{"compound": "Sb2O5 (antimony pentoxide)", "space_group": "C2/c", "method": "r2SCAN", "ratio of bulk modulus to shear modulus": 1.70, "speed of longitudinal sound waves [km s⁻¹]": 6.37, "transverse acoustic velocity [km s⁻¹]": 3.66, "vm [km s⁻¹]": 4.06, "Debye characteristic temperature [K]": 536, "minimum lattice thermal conductivity [W m⁻¹ K⁻¹]": 1.5}